compound & symmetry & method & remark & result \\
\hline
TaNi3(100) (Pmmn)/TbPO4(110) (I41/amd) interface & - & r²SCAN+rVV10 & this method failed a lab check: work of separation & ideal work of separation 1.00 J m⁻² \\
Ta2N(0001) (P-31m)/BaMg2Sb2(0001) (P-3m1) & - & r²SCAN+rVV10 with HSE06 band edges & this method failed a lab check: a barrier's change between two metals on one substrate & electron injection barrier 0.144 eV; hole injection barrier 1.02 eV \\
Ti2NbAl5 & I4/mmm & r²SCAN & - & bulk modulus B_0 127 GPa \\
ZnO/Mg0.1875Cd0.125Zn0.6875O heterojunction, (10−10) orientation, at the in-plane lattice constant of ZnO & - & HSE06+SOC & this method failed a lab check: barrier for holes & VBO (ZnO − Mg0.1875Cd0.125Zn0.6875O) 0.152 eV \\